{"compound": "CaYRu2Si4", "space_group": "Pm", "method": "r²SCAN", "interband part of Im ε(ω) at a photon energy of 3 eV": 13, "interband part of Im ε(ω) at a photon energy of 5 eV": 8.6}
{"compound": "TeSe", "space_group": "I4/mmm", "method": "r2SCAN+rVV10", "interband part of Im ε(ω) at a photon energy of 0.5 eV": 56, "interband part of Im ε(ω) at a photon energy of 0.75 eV": 31, "interband part of Im ε(ω) at a photon energy of 1 eV": 30, "interband part of Im ε(ω) at a photon energy of 1.25 eV": 43, "interband part of Im ε(ω) at a photon energy of 1.5 eV": 38, "interband part of Im ε(ω) at a photon energy of 2 eV": 14}
{"compound": "Y6GeBi2Te3", "space_group": "C2/m", "method": "r2SCAN+rVV10", "interband part of Im ε(ω) at a photon energy of 0.5 eV": 11, "interband part of Im ε(ω) at a photon energy of 0.75 eV": 2.9, "interband part of Im ε(ω) at a photon energy of 1 eV": 2.0, "interband part of Im ε(ω) at a photon energy of 1.25 eV": 1.9, "interband part of Im ε(ω) at a photon energy of 1.5 eV": 4.5, "interband part of Im ε(ω) at a photon energy of 2 eV": 8.6}
{"compound": "RhBi2", "space_group": "P21/c", "method": "r²SCAN", "interband part of Im ε(ω) at a photon energy of 0.5 eV": 44, "interband part of Im ε(ω) at a photon energy of 0.75 eV": 42, "interband part of Im ε(ω) at a photon energy of 1 eV": 36, "interband part of Im ε(ω) at a photon energy of 1.25 eV": 30, "interband part of Im ε(ω) at a photon energy of 1.5 eV": 28, "interband part of Im ε(ω) at a photon energy of 2 eV": 30}
{"compound": "UGa3", "space_group": "Pm-3m", "method": "r²SCAN", "interband part of Im ε(ω) at a photon energy of 3 eV": 14, "interband part of Im ε(ω) at a photon energy of 5 eV": 11}
{"compound": "LaPd2Al9", "space_group": "I4_1/amd", "method": "r²SCAN", "interband part of Im ε(ω) at a photon energy of 0.5 eV": 147, "interband part of Im ε(ω) at a photon energy of 0.75 eV": 87, "interband part of Im ε(ω) at a photon energy of 1 eV": 64, "interband part of Im ε(ω) at a photon energy of 1.25 eV": 45, "interband part of Im ε(ω) at a photon energy of 1.5 eV": 35, "interband part of Im ε(ω) at a photon energy of 2 eV": 24}
{"compound": "SrMgAu2Al2", "space_group": "P-3m1", "method": "r²SCAN", "interband part of Im ε(ω) at a photon energy of 0.5 eV": 10, "interband part of Im ε(ω) at a photon energy of 0.75 eV": 27, "interband part of Im ε(ω) at a photon energy of 1 eV": 30, "interband part of Im ε(ω) at a photon energy of 1.25 eV": 13, "interband part of Im ε(ω) at a photon energy of 1.5 eV": 14, "interband part of Im ε(ω) at a photon energy of 2 eV": 20}
{"compound": "Zr6B2CS3", "space_group": "C2/m", "method": "r²SCAN", "interband part of Im ε(ω) at a photon energy of 3 eV": 12, "interband part of Im ε(ω) at a photon energy of 5 eV": 8.9}
{"compound": "GaSb2O6", "space_group": "P4_2/mnm", "method": "r²SCAN", "interband part of Im ε(ω) at a photon energy of 0.5 eV": 3.1, "interband part of Im ε(ω) at a photon energy of 0.75 eV": 1.1, "interband part of Im ε(ω) at a photon energy of 1 eV": 0.92, "interband part of Im ε(ω) at a photon energy of 1.25 eV": 0.66, "interband part of Im ε(ω) at a photon energy of 1.5 eV": 0.53, "interband part of Im ε(ω) at a photon energy of 2 eV": 0.40}
{"compound": "Cs2NaCaF6", "space_group": "Fm-3m", "method": "r²SCAN", "interband part of Im ε(ω) at a photon energy of 0.5 eV": 2.9, "interband part of Im ε(ω) at a photon energy of 0.75 eV": 0.50, "interband part of Im ε(ω) at a photon energy of 1 eV": 0.42, "interband part of Im ε(ω) at a photon energy of 1.25 eV": 0.03, "interband part of Im ε(ω) at a photon energy of 1.5 eV": 0.01, "interband part of Im ε(ω) at a photon energy of 2 eV": 0.00}
{"compound": "La2Cu2Au", "space_group": "C2/m", "method": "r²SCAN", "interband part of Im ε(ω) at a photon energy of 0.5 eV": 88, "interband part of Im ε(ω) at a photon energy of 0.75 eV": 59, "interband part of Im ε(ω) at a photon energy of 1 eV": 47, "interband part of Im ε(ω) at a photon energy of 1.25 eV": 35, "interband part of Im ε(ω) at a photon energy of 1.5 eV": 21, "interband part of Im ε(ω) at a photon energy of 2 eV": 11}
{"compound": "Mg2Ag2Zn5Al", "space_group": "P4/mbm", "method": "r²SCAN", "interband part of Im ε(ω) at a photon energy of 3 eV": 8.0, "interband part of Im ε(ω) at a photon energy of 5 eV": 1.9}
{"compound": "TaNi4Zn3", "space_group": "P4/mmm", "method": "r²SCAN", "interband part of Im ε(ω) at a photon energy of 3 eV": 9.4, "interband part of Im ε(ω) at a photon energy of 5 eV": 9.5}
{"compound": "Ca2Pd3PtSb4", "space_group": "P-4m2", "method": "r²SCAN", "interband part of Im ε(ω) at a photon energy of 3 eV": 8.8, "interband part of Im ε(ω) at a photon energy of 5 eV": 7.5}
{"compound": "Mg2GaAl9", "space_group": "P4/mmm", "method": "r²SCAN", "interband part of Im ε(ω) at a photon energy of 3 eV": 6.6, "interband part of Im ε(ω) at a photon energy of 5 eV": 1.3}
{"compound": "Ba3BiSb2O9", "space_group": "P-3m1", "method": "r²SCAN", "interband part of Im ε(ω) at a photon energy of 0.5 eV": 0.00, "interband part of Im ε(ω) at a photon energy of 0.75 eV": 0.11, "interband part of Im ε(ω) at a photon energy of 1 eV": 1.1, "interband part of Im ε(ω) at a photon energy of 1.25 eV": 2.0, "interband part of Im ε(ω) at a photon energy of 1.5 eV": 2.9, "interband part of Im ε(ω) at a photon energy of 2 eV": 1.4}
{"compound": "VRuRh6", "space_group": "P4/mmm", "method": "r²SCAN", "interband part of Im ε(ω) at a photon energy of 3 eV": 19, "interband part of Im ε(ω) at a photon energy of 5 eV": 4.8}
{"compound": "La6IrP2S3", "space_group": "C2/m", "method": "r2SCAN+rVV10", "interband part of Im ε(ω) at a photon energy of 0.5 eV": 40, "interband part of Im ε(ω) at a photon energy of 0.75 eV": 23, "interband part of Im ε(ω) at a photon energy of 1 eV": 11, "interband part of Im ε(ω) at a photon energy of 1.25 eV": 7.0, "interband part of Im ε(ω) at a photon energy of 1.5 eV": 3.6, "interband part of Im ε(ω) at a photon energy of 2 eV": 2.3}
{"compound": "Ba3Au2Bi2", "space_group": "C2/m", "method": "r2SCAN+rVV10", "interband part of Im ε(ω) at a photon energy of 3 eV": 9.8, "interband part of Im ε(ω) at a photon energy of 5 eV": 6.6}
{"compound": "Sc2TaCo3", "space_group": "Cmmm", "method": "r²SCAN", "interband part of Im ε(ω) at a photon energy of 3 eV": 20, "interband part of Im ε(ω) at a photon energy of 5 eV": 12}
{"compound": "Mg3Pd2Sn", "space_group": "P4/mmm", "method": "r²SCAN", "interband part of Im ε(ω) at a photon energy of 3 eV": 7.5, "interband part of Im ε(ω) at a photon energy of 5 eV": 3.8}
{"compound": "PdP4", "space_group": "P21/c", "method": "r²SCAN", "interband part of Im ε(ω) at a photon energy of 3 eV": 14, "interband part of Im ε(ω) at a photon energy of 5 eV": 12}
{"compound": "Cu8ZnIn3", "space_group": "R3m", "method": "r²SCAN", "interband part of Im ε(ω) at a photon energy of 3 eV": 9.5, "interband part of Im ε(ω) at a photon energy of 5 eV": 6.0}
{"compound": "Sr3Sn4Bi", "space_group": "I4/mcm", "method": "r²SCAN", "interband part of Im ε(ω) at a photon energy of 0.5 eV": 23, "interband part of Im ε(ω) at a photon energy of 0.75 eV": 13, "interband part of Im ε(ω) at a photon energy of 1 eV": 21, "interband part of Im ε(ω) at a photon energy of 1.25 eV": 29, "interband part of Im ε(ω) at a photon energy of 1.5 eV": 28, "interband part of Im ε(ω) at a photon energy of 2 eV": 21}
{"compound": "tetragonal Cu3AsS4", "method": "r²SCAN", "interband part of Im ε(ω) at a photon energy of 0.5 eV": 5.1, "interband part of Im ε(ω) at a photon energy of 0.75 eV": 13, "interband part of Im ε(ω) at a photon energy of 1 eV": 14, "interband part of Im ε(ω) at a photon energy of 1.25 eV": 11, "interband part of Im ε(ω) at a photon energy of 1.5 eV": 6.3, "interband part of Im ε(ω) at a photon energy of 2 eV": 5.5}
{"compound": "YZr4N4", "space_group": "I4/m", "method": "r²SCAN", "interband part of Im ε(ω) at a photon energy of 3 eV": 6.4, "interband part of Im ε(ω) at a photon energy of 5 eV": 4.5}
{"compound": "NiRh2Se2", "space_group": "Ibam", "method": "r²SCAN", "interband part of Im ε(ω) at a photon energy of 3 eV": 14, "interband part of Im ε(ω) at a photon energy of 5 eV": 5.3}
{"compound": "CaTaIr", "space_group": "P4/nmm", "method": "r²SCAN", "interband part of Im ε(ω) at a photon energy of 0.5 eV": 26, "interband part of Im ε(ω) at a photon energy of 0.75 eV": 20, "interband part of Im ε(ω) at a photon energy of 1 eV": 11, "interband part of Im ε(ω) at a photon energy of 1.25 eV": 8.8, "interband part of Im ε(ω) at a photon energy of 1.5 eV": 5.6, "interband part of Im ε(ω) at a photon energy of 2 eV": 12}
{"compound": "ScCoGa5", "space_group": "P4/mmm", "method": "r²SCAN", "interband part of Im ε(ω) at a photon energy of 3 eV": 22, "interband part of Im ε(ω) at a photon energy of 5 eV": 9.3}
{"compound": "Pd2Ag3", "space_group": "P4/mmm", "method": "r²SCAN", "interband part of Im ε(ω) at a photon energy of 0.5 eV": 12, "interband part of Im ε(ω) at a photon energy of 0.75 eV": 27, "interband part of Im ε(ω) at a photon energy of 1 eV": 29, "interband part of Im ε(ω) at a photon energy of 1.25 eV": 26, "interband part of Im ε(ω) at a photon energy of 1.5 eV": 19, "interband part of Im ε(ω) at a photon energy of 2 eV": 15}
{"compound": "ZrCuAgIn", "space_group": "F-43m", "method": "r²SCAN", "interband part of Im ε(ω) at a photon energy of 3 eV": 11, "interband part of Im ε(ω) at a photon energy of 5 eV": 12}
{"compound": "CeRuPO", "space_group": "P4/nmm", "method": "r²SCAN", "interband part of Im ε(ω) at a photon energy of 3 eV": 8.2, "interband part of Im ε(ω) at a photon energy of 5 eV": 5.9}